1. ordered La₂Ni₂GeAs₀.₅P₀.₅ (Imm2): r2SCAN average distance from P to its 3 nearest neighbors 2.317 angstrom